Calculated properties

We ran scalar-relativistic ωB97M-V on a single gas-phase pair of neutral C and S atoms (lowest electronic state found, head-on collision, by centre-of-mass energy) (remark: not checked against measurements) and found that its turning-point distance for a collision energy of 1 eV is 1.150 Å, its turning-point distance for a collision energy of 3 eV is 1.122 Å, its turning-point distance for a collision energy of 10 eV is 1.047 Å, its turning-point distance for a collision energy of 30 eV is 0.921 Å, its turning-point distance for a collision energy of 100 eV is 0.712 Å and its turning-point distance for a collision energy of 300 eV is 0.483 Å.